According to DFT-PBEsol, Hf2N6YZr3 [No. 12] has an E_form of -1.90 eV atom⁻¹. According to r²SCAN+D3(BJ), Se8V3W [No. 8] has an E_form of -0.76 eV atom⁻¹. According to MACE-MPA-0 (machine-learned potential), CrMo2 [No. 164] has an E_form of 0.10 eV atom⁻¹. At the LAK level, BeAg2SiTe4 [I-4] shows an E_form of -0.19 eV atom⁻¹. According to DFT-PBEsol, HfSiTi [No. 129] has an E_form of -0.79 eV atom⁻¹. According to HSE06+D3(BJ), a two-dimensional crystal of Se8SnTaZr2 [No. 6] (1-layer) (remark: doubtful: it includes the strain energy of another functional's geometry) has an E_form of -0.90 eV atom⁻¹. According to DFT-r2SCAN, Bi2SbTe [No. 166] (remark: doubtful: it includes the strain energy of another functional's geometry) has an E_form of -0.02 eV atom⁻¹. According to SevenNet-l3i5 (machine-learned potential), CuS3SrY [No. 11] has an E_form of -1.69 eV atom⁻¹. At the r²SCAN+rVV10 level, AuS2Sb2 [No. 11] shows an E_form of -0.20 eV atom⁻¹. According to r²SCAN-L, Fe4Co3Ni9 [R-3m] (remark: doubtful: it includes the strain energy of another functional's geometry) has an E_form of -0.07 eV atom⁻¹. According to DFT (LDA), ZrAgAl [I4mm] (remark: doubtful: it includes the strain energy of another functional's geometry) has an E_form of -0.32 eV atom⁻¹. At the MS1 level, Ag2In2SSe3 [No. 7] (remark: doubtful: it includes the strain energy of another functional's geometry) shows an E_form of -0.40 eV atom⁻¹.